Simulation summary

DFT (r2SCAN) run on amorphous In-Ga-Zn oxide (In:Ga:Zn = 10:1:1), Zn atom (bonded to 4 O; to 5 O without the defect; 2.41 Å from the defect) at an O vacancy with one H 2.1 Å away (charge -1; as H on metal; the missing O was bonded to 3 In and 1 Zn; the metals nearest to the vacant site are In at 1.6 Å, In at 1.8 Å, Zn at 2.4 Å, In at 2.8 Å and In at 3.5 Å) (remark: such values missed their lab check; a learned potential made the glass; it may ionize in a larger cell; metals trap two of the electrons, and in HSE06 such forms are almost never as stable as charge +1) finished: ⁶⁷Zn quadrupole coupling C_Q (eQV_zz/h) = 24.9 MHz, electric-field-gradient (EFG) asymmetry η = 0.42
HSE06 on r²SCAN geometries run on amorphous indium-zinc oxide (1:2 In:Zn), Zn atom (bonded to 5 O; 3.87 Å from the defect) at an O vacancy holding one H (charge +1; as H on metal; the missing O was bonded to 4 Zn; nearest metals Zn at 1.8 Å, Zn at 1.8 Å, Zn at 2.0 Å, Zn at 2.4 Å and Zn at 3.1 Å) (remark: such values missed their lab check; a learned potential made the glass) finished: ⁶⁷Zn quadrupole coupling C_Q (eQV_zz/h) = -12.2 MHz
HSE06 on r²SCAN geometries run on amorphous indium-zinc oxide (1:5 In:Zn), Zn atom (bonded to 5 O; to 4 O without the defect; 2.91 Å from the defect) at an O vacancy (charge +2; the missing O was bonded to 4 Zn; nearest metals Zn at 1.7 Å, Zn at 2.4 Å, Zn at 2.7 Å, Zn at 2.9 Å and In at 3.1 Å) (remark: such values missed their lab check; a learned potential made the glass; includes a lasting rearrangement of the glass) finished: ⁶⁷Zn quadrupole coupling C_Q (eQV_zz/h) = 14.4 MHz
HSE06 on r²SCAN geometries run on amorphous In-Ga-Zn oxide (In:Ga:Zn = 5:1:6), Zn atom (bonded to 4 O; 2.94 Å from the defect) at an O vacancy with one H 2.4 Å away (charge -1; as H on metal; the missing O was bonded to 1 In and 2 Zn; the metals nearest to the vacant site are Zn at 1.5 Å, Zn at 1.6 Å, In at 2.4 Å, Zn at 2.8 Å and Zn at 2.9 Å) (remark: such values missed their lab check; a learned potential made the glass; it may ionize in a larger cell; metals trap two of the electrons, and in HSE06 such forms are almost never as stable as charge +1) finished: ⁶⁷Zn quadrupole coupling C_Q (eQV_zz/h) = 24.4 MHz
LAK on r²SCAN geometries run on amorphous phase of In-Ga-Zn-O with 1:1:4 cation stoichiometry, Zn atom (bonded to 3 O and 1 H; to 4 O without the defect; 1.83 Å from the defect) at an O vacancy holding one H (charge +1; as H on metal; the missing O was bonded to 1 In, 1 Ga and 2 Zn; nearest metals Ga at 1.8 Å, Zn at 2.0 Å, In at 2.5 Å, Zn at 2.6 Å and Ga at 3.2 Å) (remark: such values missed their lab check; a learned potential made the glass) finished: ⁶⁷Zn quadrupole coupling C_Q (eQV_zz/h) = -24.1 MHz
HSE06 on r²SCAN geometries run on amorphous In-Ga-Zn oxide (In:Ga:Zn = 2:1:2), Zn atom (neighbours O at 1.93, 1.95 and 1.99 Å; H at 1.65 Å; nearest metal Zn at 2.73 Å; 1.65 Å from the defect) at an O vacancy holding one H (charge -1; as H on metal; the missing O was bonded to 2 In and 2 Zn; nearest metals In at 2.0 Å, Zn at 2.0 Å, In at 2.1 Å, Zn at 2.3 Å and Ga at 3.4 Å) (remark: such values missed their lab check; a learned potential made the glass; it may ionize in a larger cell; metals trap two of the electrons, and in HSE06 such forms are almost never as stable as charge +1) finished: ⁶⁷Zn quadrupole coupling C_Q (eQV_zz/h) = 14.5 MHz, electric-field-gradient (EFG) asymmetry η = 0.72
LAK on r²SCAN geometries run on amorphous indium-zinc oxide (2:1 In:Zn), Zn atom (bonded to 4 O; 2.83 Å from the defect) at an O vacancy (charge +2; the missing O was bonded to 3 In; nearest metals In at 2.4 Å, In at 2.5 Å, Zn at 2.8 Å, In at 3.2 Å and In at 3.4 Å) (remark: such values missed their lab check; a learned potential made the glass) finished: ⁶⁷Zn quadrupole coupling C_Q (eQV_zz/h) = -15.3 MHz
r²SCAN with semicore states run on amorphous phase of In-Ga-Zn-O with 2:1:3 cation stoichiometry, Zn atom (bonded to 4 O at 1.92 to 2.05 Å), quenched, defect-free, sample ID 3 (remark: such values missed their lab check; a learned potential made the glass; the sign means little, as η is near 1) finished: ⁶⁷Zn quadrupole coupling C_Q (eQV_zz/h) = -18.6 MHz
HSE06 on r²SCAN geometries run on amorphous Ga-Zn oxide (Ga:Zn = 1:5), Zn atom (bonded to 4 O; 2.30 Å from the defect) at interstitial H (charge +1; as a hydroxyl; nearest metals Zn at 2.3 Å, Zn at 2.3 Å, Zn at 2.5 Å, Zn at 2.6 Å and Zn at 2.6 Å) (remark: such values missed their lab check; a learned potential made the glass) finished: ⁶⁷Zn quadrupole coupling C_Q (eQV_zz/h) = 28.1 MHz
DFT (r2SCAN) run on amorphous gallium-zinc oxide (1:1 Ga:Zn), Zn atom (with a share of the trapped electrons; neighbours O at 1.95, 2.09 and 2.14 Å; H at 2.18 Å; nearest metal Ga at 2.47 Å; 2.08 Å from the defect) at an O vacancy holding one H (charge -1; as H on metal; the missing O was bonded to 2 Ga and 1 Zn; nearest metals Ga at 1.9 Å, Zn at 2.1 Å, Ga at 2.6 Å, Zn at 3.0 Å and Zn at 3.1 Å) (remark: such values missed their lab check; a learned potential made the glass; metals trap two of the electrons) finished: ⁶⁷Zn quadrupole coupling C_Q (eQV_zz/h) = 38.7 MHz, electric-field-gradient (EFG) asymmetry η = 0.66
HSE06 on r²SCAN geometries run on amorphous Ga-Zn oxide (Ga:Zn = 1:2), Zn atom (bonded to 4 O; 3.58 Å from the defect) at an O vacancy holding one H (charge +1; as H on metal; the missing O was bonded to 1 Ga and 2 Zn; nearest metals Ga at 1.8 Å, Zn at 1.9 Å, Zn at 2.4 Å, Zn at 3.3 Å and Zn at 3.4 Å) (remark: such values missed their lab check; a learned potential made the glass) finished: ⁶⁷Zn quadrupole coupling C_Q (eQV_zz/h) = -25.4 MHz
r²SCAN with semicore states run on amorphous gallium-zinc oxide (5:1 Ga:Zn), Zn atom (bonded to 5 O at 1.95 to 2.11 Å), quenched, defect-free, sample ID 8 (remark: such values missed their lab check; a learned potential made the glass; the sign means little, as η is near 1) finished: ⁶⁷Zn quadrupole coupling C_Q (eQV_zz/h) = 12.7 MHz
DFT (r2SCAN) run on amorphous indium-zinc oxide (1:3 In:Zn), Zn atom (bonded to 3 O and 1 H; to 4 O without the defect; 1.93 Å from the defect) at an O vacancy holding two H (charge 0; as two H on metals; the missing O was bonded to 1 In and 3 Zn; nearest metals In at 2.0 Å, Zn at 2.1 Å, Zn at 2.1 Å, Zn at 2.3 Å and In at 3.3 Å) (remark: such values missed their lab check; a learned potential made the glass) finished: ⁶⁷Zn quadrupole coupling C_Q (eQV_zz/h) = 29.0 MHz, electric-field-gradient (EFG) asymmetry η = 0.38
HSE06 on r²SCAN geometries run on amorphous phase of In-Ga-Zn-O with 1:3:6 cation stoichiometry, Zn atom (neighbours O at 1.93, 2.03 and 2.32 Å; H at 1.62 Å; nearest metal Zn at 2.79 Å; 1.62 Å from the defect) at interstitial H (charge -1; as H on metal; nearest metals Zn at 1.6 Å, Zn at 1.8 Å, Ga at 2.5 Å, Zn at 3.1 Å and Zn at 3.3 Å) (remark: such values missed their lab check; a learned potential made the glass; usually not the lowest form at this charge) finished: ⁶⁷Zn quadrupole coupling C_Q (eQV_zz/h) = 32.1 MHz, electric-field-gradient (EFG) asymmetry η = 0.70
DFT (r2SCAN) run on amorphous phase of In-Ga-Zn-O with 2:3:1 cation stoichiometry, Zn atom (bonded to 4 O; to 5 O without the defect; 3.92 Å from the defect) at interstitial H (charge -1; as H on metal; nearest metals Ga at 1.9 Å, In at 1.9 Å, Ga at 3.0 Å, Ga at 3.2 Å and Ga at 3.3 Å) (remark: such values missed their lab check; a learned potential made the glass; usually not the lowest form at this charge) finished: ⁶⁷Zn quadrupole coupling C_Q (eQV_zz/h) = -23.3 MHz, electric-field-gradient (EFG) asymmetry η = 0.34
DFT (r2SCAN) run on amorphous phase of In-Ga-Zn-O with 1:1:2 cation stoichiometry, Zn atom (bonded to 4 O; 2.45 Å from the defect) at two interstitial H from a split H2 (charge 0; as one H on metal and a hydroxyl; the metals nearest to either H are Zn at 1.6 Å, Zn at 2.5 Å, In at 2.6 Å, In at 2.6 Å and In at 2.8 Å) (remark: such values missed their lab check; a learned potential made the glass) finished: ⁶⁷Zn quadrupole coupling C_Q (eQV_zz/h) = 26.6 MHz, electric-field-gradient (EFG) asymmetry η = 0.75